DFT results

HISS predicts that silicon on the aluminum site in alpha-aluminum(III) oxide (space group R-3c, no. 167) (overall spin moment 1 μB when the defect charge is 0, 0 μB when it is -1, metastable arrangement when it is -1) (remark: one charge is never the lowest (negative U); such values missed their lab check) has a photoluminescence linewidth at 0 K for recombination of a valence-band hole with the defect in charge state -1 of 0.89 eV.

DD-r2SCAN gives a hydrogen interstitial complexed with niobium on the hafnium site in monoclinic hafnium(IV) oxide (space group P21/c, no. 14) (overall spin moment 1 μB when the defect charge is -1, 2 μB when it is -2, metastable arrangement when it is -1) (remark: the pair isn't bound at some charges; the host also self-traps holes; such values missed their lab check) a photoluminescence linewidth at 0 K for recombination of a valence-band hole with the defect in charge state -2 of 0.56 eV.

DD-r2SCAN predicts that an aluminum monovacancy complexed with gallium on the aluminum site in 2H-aluminium nitride (overall spin moment 1 μB when the defect charge is -2, 0 μB when it is -3, metastable arrangement when it is -2) (remark: such values missed their lab check) has a photoluminescence linewidth at 0 K for recombination of a conduction-band electron with the defect in charge state -2 of 0.54 eV and a photoluminescence linewidth at 0 K for recombination of a valence-band hole with the defect in charge state -3 of 0.50 eV.

r2SCAN predicts that a vacancy of Si next to interstitial H in zinc-blende SiGe (space group F-43m) (an ordered alloy, net spin 2 μB at charge -1 and 1 μB at charge -2) (remark: the spin is unsure; such values missed their lab check) has a photoluminescence linewidth at 0 K for recombination of a valence-band hole with the defect in charge state -2 of 0.10 eV.

HSE06 predicts that a fluorine interstitial in alpha-quartz silicon(IV) oxide (space group P3221, no. 154) (overall spin moment 0 μB when the defect charge is +1, 1 μB when it is 0, metastable arrangement when it is 0) (remark: the same atoms are lower as another defect; a lower electronic state was found; such values missed their lab check) has a photoluminescence linewidth at 0 K for recombination of a conduction-band electron with the defect in charge state +1 of 1.57 eV.

HISS gives hafnium on the gallium site in zincblende gallium monophosphide (space group F-43m, no. 216) (net magnetization 0 μB (q = +1), 1 μB (q = 0)) (remark: such values missed their lab check) a photoluminescence linewidth at 0 K for recombination of a conduction-band electron with the defect in charge state +1 of 0.13 eV and a photoluminescence linewidth at 0 K for recombination of a valence-band hole with the defect in charge state 0 of 0.13 eV.

HSE06 gives manganese on the hafnium site in hafnon (hafnium(IV) silicate) (net magnetization 3 μB (q = 0), 4 μB (q = -1)) (remark: such values missed their lab check) a photoluminescence linewidth at 0 K for recombination of a conduction-band electron with the defect in charge state 0 of 0.66 eV.

HISS gives chlorine on the carbon site complexed with arsenic on the silicon site in 4H-carborundum (at h-C and h-Si lattice sites, total magnetization 1 μB for q = +1 and 0 μB for q = 0) (remark: depends on the cell's size; such values missed their lab check) a photoluminescence linewidth at 0 K for recombination of a valence-band hole with the defect in charge state 0 of 0.52 eV.

r2SCAN gives a hydrogen interstitial complexed with substitutional arsenic in diamond (carbon) (overall spin moment 1 μB when the defect charge is +1, 0 μB when it is 0, metastable arrangement when it is +1) (remark: the pair isn't bound at some charges; such values missed their lab check) a photoluminescence linewidth at 0 K for recombination of a conduction-band electron with the defect in charge state +1 of 0.40 eV and a photoluminescence linewidth at 0 K for recombination of a valence-band hole with the defect in charge state 0 of 0.33 eV.

HISS predicts that a hydrogen interstitial complexed with iron on the gallium site in wurtzite gallium mononitride (overall spin moment 5 μB when the defect charge is +1, 4 μB when it is 0, metastable arrangement when it is 0) (remark: a lower electronic state was found; such values missed their lab check) has a photoluminescence linewidth at 0 K for recombination of a conduction-band electron with the defect in charge state +1 of 0.47 eV and a photoluminescence linewidth at 0 K for recombination of a valence-band hole with the defect in charge state 0 of 0.37 eV.

HSE06 gives a hydrogen interstitial complexed with iron on the gallium site in beta-gallium sesquioxide (space group C2/m, no. 12) (Ga sublattice position coordinated by 6 O atoms, mean separation 2.00 Å, total spin magnetization 5 μB (charge state +1), 4 μB (charge state 0), metastable state of the +1 defect) (remark: the host also self-traps holes; such values missed their lab check) a photoluminescence linewidth at 0 K for recombination of a valence-band hole with the defect in charge state 0 of 0.53 eV.

HSE06 gives iron on the lanthanum site in hexagonal lanthanum sesquioxide (space group P-3m1, no. 164) (net magnetization 5 μB (q = 0), 4 μB (q = -1)) (remark: one vibration describes it poorly; the host also self-traps holes; such values missed their lab check) a photoluminescence linewidth at 0 K for recombination of a valence-band hole with the defect in charge state -1 of 0.39 eV.